rev-vdW-DF2//r2SCAN+rVV10 predicts that the reaction Mo(CO)6 → Mo(CO)6* (between the inhibitors) at a full inhibitor layer of 2,2,6,6-tetramethyl-3,5-heptanedione (enol) (bound by Hthd → C11H19O2* + ½ H2; 1.3 per nm²) on bare (110) face of molybdenum (in-plane cell area 1.54 nm²) (remark: not checked against measurements) has a reaction energy to the adsorbed products, relative to the separated reactants of -3.78 eV. HSE06-D3(BJ)//r2SCAN+rVV10 predicts that the reaction [C4H12NSi]* + Ru(cymene)(chd) → [C4H12NSi]Ru(cymene)* + chd (Ru(cymene)(chd) = (1,3-cyclohexadiene)(p-cymene)ruthenium) at a full inhibitor layer of bis(dimethylamino)dimethylsilane (bound by SiMe2(NMe2)2 + H* → SiC4H12N* + C2H7N; 2.1 per nm²), less one molecule per cell, on amorphous SiO2 with 4.1 OH/nm² (in-plane cell area 1.45 nm²) (remark: not checked against measurements; one patch of a glass that a learned potential made; other bonds change too; the reference layer relaxed to a lower form; the separated products may be too high; the slab has a lower form) has a ΔE, separated reactants → separated products of 1.47 eV. RPBE//rev-vdW-DF2 predicts that the reaction Ir(EtCp)(chd)* + O* → Ir(chd)* + cyclo[C(CH2CH3)(O)CHCHCHCH]* on Ir(111) (chd: 1,3-cyclohexadiene) (remark: this method puts whole depositions too far uphill) has a ΔrE for separately adsorbed species of -2.02 eV. r2SCAN+rVV10//rev-vdW-DF2 predicts that the reaction RuCp(CO)2* → RuCp(CO)* + CO* on Ru(10-15) (remark: this method puts whole depositions too far uphill) has a ΔrE for separately adsorbed species of -0.82 eV. RPBE//rev-vdW-DF2 predicts that the reaction CH2CH2CHC* → CHCH2CHC* + H* on Rh(211) (remark: not checked against measurements) has a ΔrE for separately adsorbed species of -0.09 eV. r2SCAN+rVV10//rev-vdW-DF2 predicts that the reaction CH4* → CH3* + H* on Co/Si-terminated CoSi(100) (remark: not checked against measurements; the slab's lower magnetic state isn't used) has a ΔrE for separately adsorbed species of 0.09 eV. optB88-vdW//rev-vdW-DF2 gives the reaction MoO(OH)Cl2* → MoOCl2* + OH* on Si-terminated hexagonal MoSi2(10-11) (remark: this method puts whole depositions too far uphill) a ΔrE for separately adsorbed species of -0.91 eV. optB88-vdW//rev-vdW-DF2 gives SiFI3* → SiFI2* + I* on the Si-terminated C54-TiSi2(111) surface (remark: not checked against measurements) a ΔrE for separately adsorbed species of -1.11 eV. RPBE//r2SCAN+rVV10 gives the etch step *WO2F + *F → WO2F2(g) (the W is an adatom, and takes F from the terrace) on W(110) bearing 3.5 terrace F per nm² (1.13 nm² slab cell) (remark: not checked against measurements; other bonds change too) a ΔE_rxn (to separated products) of 2.40 eV, a reaction energy with the products still adsorbed of -0.08 eV and a desorption energy of the volatile product of 2.48 eV. rev-vdW-DF2//r2SCAN+rVV10 gives the reaction [C6H5N]H* + TiCl4 → [C6H5N]TiCl3* + HCl at a full inhibitor layer of aniline (bound by aniline → C6H6N* + ½ H2; 4.5 per nm²), less one molecule per cell, on clean TiN(100) surface (in-plane cell area 1.78 nm²) (remark: not checked against measurements) a ΔE, separated reactants → separated products of -0.94 eV. RPBE//rev-vdW-DF2 predicts that the bond scission of adsorbed CH3 that gives CH2* and H* on copper (111) (remark: not checked against measurements) has a ΔrE for separately adsorbed species of 0.87 eV. optB88-vdW//rev-vdW-DF2 gives the reaction SiCl2I* → SiCl2* + I* on Ni-terminated δ-Ni2Si(100) (axes b < a < c) (remark: not checked against measurements; a bond is so stretched that an adsorbate may be little more than its pieces) a ΔrE for separately adsorbed species of -0.26 eV.